- 4H-SiC (space group P6$_3$mc), vacant C site adjacent to a vacant Si site, on the hexagonal site of Si and the quasi-cubic site of C, magnetic moment 2 μB at charge 0 and 1 μB at charge -1, metastable configuration at charge -1: HSE06 hybrid DFT (remark: the spin is unsure; such barriers missed their lab check, and real ones can be far lower) activation barrier for capture of an electron at charge 0, Marcus model 0.47 eV, hole capture barrier from Marcus theory (initial charge state -1) 2.04 eV
- wurtzite GaN (space group P6$_3$mc), Au substituting for Ga, μ$_{tot}$(q = 0) = 2 μB, μ$_{tot}$(q = -1) = 1 μB: DD-r²SCAN (remark: such barriers missed their lab check, and real ones can be far lower) activation barrier for capture of an electron at charge 0, Marcus model 1.18 eV, hole capture barrier from Marcus theory (initial charge state -1) 0.97 eV
- zinc-blende Si$_{0.5}$Ge$_{0.5}$ (space group F$\bar{4}$3m), B interstitial, ordered-alloy cell, spin magnetization 1 μB with defect charge 0 and 0 μB with defect charge -1, defect charge 0 taken in a metastable atomic arrangement: HISS (remark: one charge is never the lowest (negative U); such barriers missed their lab check, and real ones can be far lower) activation barrier for capture of an electron at charge 0, Marcus model 0.07 eV, hole capture barrier from Marcus theory (initial charge state -1) 0.11 eV
- β-Ga2O3 (space group C2/m), C on O's site, on the O site with 3 Ga neighbours at a mean 1.87 Å, net spin 1 μB at charge +1 and 0 μB at charge 0: DD-r²SCAN (remark: one charge is never the lowest (negative U); the host also self-traps holes; such barriers missed their lab check, and real ones can be far lower) hole capture barrier from Marcus theory (initial charge state 0) 0.23 eV
- diamond cubic Si, Re interstitial, μ$_{tot}$(q = +1) = 0 μB, μ$_{tot}$(q = 0) = 1 μB: r2SCAN meta-GGA (remark: such barriers missed their lab check, and real ones can be far lower) activation barrier for capture of an electron at charge +1, Marcus model 0.83 eV, classical thermal barrier for hole capture from the 1D configuration-coordinate model, starting charge state 0 2.27 eV
- β-Si$_3$N$_4$ (space group P6$_3$/m), Rh substituting for Si, μ$_{tot}$(q = 0) = 1 μB, μ$_{tot}$(q = -1) = 2 μB: DD-r²SCAN (remark: such barriers missed their lab check, and real ones can be far lower) hole capture barrier from Marcus theory (initial charge state -1) 1.02 eV
- low quartz (SiO$_2$), H interstitial adjacent to an O self-interstitial, overall spin moment 1 μB when the defect charge is 0, 0 μB when it is -1, metastable arrangement when it is 0: HISS (remark: other motions may carry the capture; one vibration describes it poorly; such barriers missed their lab check, and real ones can be far lower) activation barrier for capture of an electron at charge 0, Marcus model 0.77 eV
- monoclinic HfO$_2$, Ir substituting for Hf, μ$_{tot}$(q = -1) = 0 μB, μ$_{tot}$(q = -2) = 1 μB: DD-r²SCAN (remark: a lower electronic state was found; one charge is never the lowest (negative U); one vibration describes it poorly; the host also self-traps holes; such barriers missed their lab check, and real ones can be far lower) hole capture barrier from Marcus theory (initial charge state -2) 0.66 eV
- baddeleyite (ZrO$_2$), vacant Zr site, μ$_{tot}$(q = 0) = 0 μB, μ$_{tot}$(q = -1) = 1 μB: HISS (remark: a lower electronic state was found; one vibration describes it poorly; the host also self-traps holes; from an extrapolated curve; such barriers missed their lab check, and real ones can be far lower) hole capture barrier from Marcus theory (initial charge state -1) 0.12 eV
- diamond-cubic Ge, substitutional Ag impurity, μ$_{tot}$(q = +1) = 0 μB, μ$_{tot}$(q = 0) = 1 μB: HSE06 hybrid DFT (remark: the spin is unsure; the carrier changes its orbital on the way; such barriers missed their lab check, and real ones can be far lower) hole capture barrier from Marcus theory (initial charge state 0) 0.01 eV
- wurtzite AlN (space group P6$_3$mc), vacant N site, μ$_{tot}$(q = -1) = 0 μB, μ$_{tot}$(q = -2) = 1 μB: r2SCAN meta-GGA (remark: the spin is unsure; a lower electronic state was found; the carrier changes its orbital on the way; a real capture probably passes through an excited state; such barriers missed their lab check, and real ones can be far lower) activation barrier for capture of an electron at charge -1, Marcus model 0.13 eV
- wurtzite ZnO, Pd substituting for Zn, μ$_{tot}$(q = 0) = 2 μB, μ$_{tot}$(q = -1) = 1 μB: r2SCAN meta-GGA (remark: one charge would lose its carrier to a band; from an extrapolated curve; such barriers missed their lab check, and real ones can be far lower) activation barrier for capture of an electron at charge 0, Marcus model 0.41 eV, classical thermal barrier for hole capture from the 1D configuration-coordinate model, starting charge state -1 0.14 eV, hole capture barrier from Marcus theory (initial charge state -1) 0.14 eV
- ordered Hf$_{0.5}$Zr$_{0.5}$O$_2$ (space group Pc), Co substituting for Hf, μ$_{tot}$(q = -1) = 4 μB, μ$_{tot}$(q = -2) = 3 μB: HISS (remark: such barriers missed their lab check, and real ones can be far lower) activation barrier for capture of an electron at charge -1, Marcus model 2.04 eV
- zinc-blende GaP (space group F$\bar{4}$3m), Tc substituting for Ga, μ$_{tot}$(q = 0) = 0 μB, μ$_{tot}$(q = -1) = 1 μB: r2SCAN meta-GGA (remark: such barriers missed their lab check, and real ones can be far lower) activation barrier for capture of an electron at charge 0, Marcus model 0.09 eV